[r2SCAN+U, at 300 K with vibrations] VAl3O6 (#148): vibrationally corrected r²SCAN+U equilibrium volume at 300 K = 9.01 Å³ per atom